[r²SCAN] crystalline Sc deposited on a-Al2O3, interfacial oxygen 4.5 nm⁻² (remark: a learned potential made the glass; this method failed its lab check): effective work function = 3.105 eV
[HSE06+SOC] Zn0.1875Mg0.8125S0.5625Se0.4375/Zn0.8125Mg0.1875S0.25Se0.75 on ZnSe(001): electron barrier from the first layer into the second = -0.266 eV, hole barrier from the first layer into the second = -0.702 eV, theoretical first layer's gap = 3.614 eV, theoretical second layer's gap = 2.647 eV